Calculated properties

Formula & Space group & Case & Method & Remark & Result \\
\hline
wurtzite BeO & P6$_3$mc & boron substituting for beryllium paired with a missing oxygen atom, charge +1 & r2SCAN & such values missed their lab check & initial-state O 1s binding-energy shift from the perfect crystal (mean over 3 atoms 2.0 Å from the defect's centre) 1.56 eV; initial-state O 1s binding-energy shift from the perfect crystal (mean over 6 atoms 2.8 Å from the defect's centre) 0.68 eV; initial-state O 1s binding-energy shift from the perfect crystal (mean over 3 atoms 3.3 Å from the defect's centre) 0.64 eV \\
4H-SiC slab with SiO$_2$-covered polar surfaces & - & Si atom (bonded to 3 C at 1.85 to 1.88 Å and 1 P at 2.18 Å; bonded to the added P; 1.4 Å into the 4H-SiC from the interface at the C face (000-1) of 4H-SiC) at a C dangling bond (backed by three Si) with P in place of the C (charge 0; 0.3 Å into the 4H-SiC from the interface at the C face (000-1) of 4H-SiC) in a stack & PBEsol ΔSCF on HSE06 geometries & atoms' shifts narrowly missed their lab check; one small model of the interface; the frozen core made Si's shifts 12% too large in test molecules & core-level Si 2p binding-energy shift (relative to the same atom without the defect) -0.11 eV; initial-state part of the Si 2p shift (relative to the same atom without the defect) 0.02 eV; final-state (screening) part of the Si 2p shift (relative to the same atom without the defect) -0.13 eV \\
α-cristobalite SiO2(101) with 4.9 single silanols per nm² & - & C atom (in C4H14N3Zr; bonded to 3 H and N; one of 4 alike) of the adsorbed product of the step O-Zr(NMe2)3* + NH3 → O-Zr(NH2)(NMe2)2* + HNMe2 (earlier: Zr(NMe2)4 binds at O-H and loses NMe2 as HNMe2), coverage 0.61 per nm² & HSE06 ΔSCF on r²SCAN+rVV10 geometries & not checked against measurements; the product may have lower forms & core-level C 1s binding-energy shift (relative to C bonded to 3 H and N in gaseous Zr(NMe2)4, a mean over 8 such atoms) -0.13 eV \\
cuprite Cu$_2$O & - & iridium substituting for copper & G₀W₀@r²SCAN + r²SCAN relaxation energies & spin-orbit coupling matters here, and is left out; less sure for a partly filled d or f shell; a charge may not be stable; not converged with the cell's size; not checked against measurements & transition level above valence band (-1/-2) 1.70 eV \\
monoclinic ZrO$_2$ (-111) slab, initially bare and then modified by exchanging O for 2 Br (6.8 per nm²) & - & recoil ejection of ZrBr3 from the surface, kick along the outward normal to the group ZrBr3 as a whole, which has 3 Zr-Br bonds to the surface and whose Zr lies 2.12 Å below the highest atom, 1.33 nm² cell at 0 K & PBEsol on r²SCAN geometries & not checked against measurements & frozen-atom removal energy (to take neutral ZrBr3 far away with every atom frozen) 4.45 eV \\
hydroxylated α-Al2O3(0001), with 15.3 bridging OH per nm², after replacing 10.2 OH per nm² by Br & - & reaction OH(surface) + HBr(g) → Br(surface) + H2O(g), 1.37 nm² cell & HSE06//r²SCAN+rVV10 & not checked against measurements; a rebuilt layer, which a real surface needn't reach & mean reaction energy (from zero up to this coverage) 0.35 eV; mean reaction energy (from 5.1 per nm² up to this coverage) 0.39 eV \\
bare Si$_{0.5}$Ge$_{0.5}$(100) slab with surface dimers buckled in a p(2 × 2) pattern & - & Cl atom (bonded to Ta; Cl-Ta 2.31 Å; one of 3 alike) of intact adsorbed TaCl5, coverage 0.82 per nm² & r²SCAN ΔSCF on r²SCAN+rVV10 geometries & not checked against measurements; one random arrangement of the alloy; partly dissociated, with a bond stretched by over 18%; less sure, as electrons probably drifted into a level that the hole pulls down & core-level Cl 2p3/2 binding-energy shift (relative to Cl bonded to Ta in gaseous TaCl5, a mean over 5 such atoms) -1.91 eV; final-state (screening) part of the Cl 2p3/2 shift (relative to Cl bonded to Ta in gaseous TaCl5, a mean over 5 such atoms) -1.87 eV \\
Ir/Pt(111) (single adatom, 3% biaxial tensile strain) & - & - & PBEsol & functionals disagree on its spin & distance to the nearest Pt atom (at the easiest hop's saddle) 2.39 Å; height above the clean surface's outermost atom (at the easiest hop's saddle) 1.60 Å; Bader charge (at the easiest hop's saddle) 0.09 e; magnitude of its Hirshfeld spin moment (at the easiest hop's saddle) 0.94 μB \\
Br/m-HfO$_2$(-111) (bare surface) & - & coverage 0.76 per nm² & RPBE-D3//r²SCAN+rVV10 & not checked against measurements & adsorption energy (negative if bound) -0.96 eV; adsorption energy (against half a free Br2 molecule) 0.16 eV \\
ferroelectric orthorhombic (Pca2_1) Hf$_{0.5}$Zr$_{0.5}$O$_2$(001) sandwiched between RuAl(110) electrodes under short-circuit conditions & - & 8 cation planes thick, ordered alloy, CsCl-type RuAl strained to fit the film, abrupt single-domain model, polarization counted from cubic fluorite, with 1 O removed for each outermost cation at its top interface, polarized away from the top interface & TASK on r²SCAN+rVV10 geometries & not checked against measurements & out-of-plane electric field in the film (negative if it opposes the polarization) 1.6 MV/cm \\
a-GaZnO (Ga:Zn = 1:1) & - & O atom (bonded to 2 Ga and 1 Zn; 3.55 Å from the defect) at an O vacancy holding one H (charge +1; as H on metal; the missing O was bonded to 1 Ga and 2 Zn; nearest metals Zn at 1.6 Å, Zn at 1.9 Å, Ga at 2.8 Å, Ga at 3.2 Å and Ga at 3.4 Å) & LAK on r²SCAN geometries & such values missed their lab check; a learned potential made the glass; includes a lasting rearrangement of the glass & quadrupole coupling C_Q of ¹⁷O 5.76 MHz \\
clean germanium (100) surface with p(2×2) dimer buckling & - & band of the C-H stretch of CH3 bonded to N (the lower in wavenumber of 2 such; one mode per cell) at the reacting site after the step Hf(NEtMe)4 → Hf(NEtMe)3* + NEtMe*, 1.3 nm² cell & PBEsol & another conformer than in r2SCAN+rVV10; the product may have lower forms & mean length of the stretching bonds 1.109 Å \\